Calculated properties

crystal & space group & functional & result \\
\hline
Be8Ni4Sc & I4/mmm & r2SCAN & rms Fermi velocity 4.44 10⁵ m/s; ωp,max/ωp,min 1.35 \\
BaP3Pd3Th2 & P-6m2 & r2SCAN & rms Fermi velocity 2.12 10⁵ m/s \\
Hf3NRh & Cmcm & r2SCAN & rms Fermi velocity 3.57 10⁵ m/s \\
NaMo6S8 & P-3 & r2SCAN & rms Fermi velocity 1.62 10⁵ m/s; ωp,max/ωp,min 2.91 \\
Ti5Ru7Sb3 & R3m & r2SCAN & rms Fermi velocity 1.28 10⁵ m/s \\
ZrTaB4 & P6/mmm & r2SCAN & rms Fermi velocity 9.77 10⁵ m/s \\
Mn3AuZn & I4mm & r2SCAN & rms Fermi velocity 5.06 10⁵ m/s \\
Ba2InLaN & Cmcm & r2SCAN & rms Fermi velocity 2.86 10⁵ m/s \\
AuScSi & P6_3mc & r2SCAN & rms Fermi velocity 2.49 10⁵ m/s \\
Y6RuGa & P21/m & r2SCAN & rms Fermi velocity 1.74 10⁵ m/s \\
Co3ZnN & Pm-3m & r2SCAN & rms Fermi velocity 3.18 10⁵ m/s; difference in squared plasma frequency (majority spin minus minority spin) 4.2 eV² \\
CNb2Sn MAX phase & - & r2SCAN & rms Fermi velocity 6.66 10⁵ m/s \\